DFT results

formula  symmetry  theory  result  experiment
AgZn(SO₄)₂  No. 12  HSE06  calculated minimum direct energy gap 1.70 eV  -
Lu₃Mg₂CrS₈  No. 166  HSE06  calculated minimum direct energy gap 2.74 eV  -
C₆H₈N₁₂Zn  No. 2  HSE06  calculated minimum direct energy gap 4.54 eV; calculated Eg (with SOC) 4.52 eV  -
Li2SrCaBi2  P-3m1  r²SCAN+rVV10  calculated minimum direct energy gap 1.19 eV; calculated Eg (with SOC) 0.13 eV  -
Cs₂SnAs₂Se₉  No. 4  HSE06  calculated minimum direct energy gap 1.56 eV; calculated Eg (with SOC) 1.42 eV; calculated spin-orbit-corrected direct band-gap energy 1.55 eV  Cs2SnAs2Se9 (monoclinic): band gap = 1.45 eV
Sb₂TeS₂  No. 12  HSE06  calculated minimum direct energy gap 0.92 eV; calculated Eg (with SOC) 0.72 eV; calculated spin-orbit-corrected direct band-gap energy 0.75 eV  -
AgNpBr₆  No. 12  HSE06  calculated minimum direct energy gap 1.14 eV  -
RbBa(CO₃)F  No. 187  HSE06  calculated minimum direct energy gap 5.72 eV; calculated Eg (with SOC) 5.72 eV  -
YAt₂Br  No. 12  HSE06  calculated minimum direct energy gap 3.15 eV; calculated Eg (with SOC) 2.53 eV; calculated spin-orbit-corrected direct band-gap energy 2.59 eV  -
BiNiO₄  No. 109  HSE06  calculated minimum direct energy gap 1.00 eV; calculated Eg (with SOC) 1.03 eV  -
Rb₄TlF₅  No. 79  HSE06  calculated minimum direct energy gap 5.91 eV; calculated Eg (with SOC) 5.45 eV; calculated spin-orbit-corrected direct band-gap energy 5.49 eV  -
RbMnBr2F  P4/mmm  HSE06  calculated minimum direct energy gap 5.08 eV  -
Li₂NiTiO₄  No. 10  HSE06  calculated minimum direct energy gap 3.16 eV  -
Tl₃LaY₂Te₆  No. 12  HSE06  calculated minimum direct energy gap 1.82 eV; calculated Eg (with SOC) 1.00 eV; calculated spin-orbit-corrected direct band-gap energy 1.59 eV  -
Sr₂ZnSb₂  No. 72  HSE06  calculated minimum direct energy gap 0.91 eV; calculated Eg (with SOC) 0.20 eV; calculated spin-orbit-corrected direct band-gap energy 0.72 eV  -
cubic ZnZrF₆  -  HSE06  calculated minimum direct energy gap 8.69 eV; calculated Eg (with SOC) 8.65 eV  -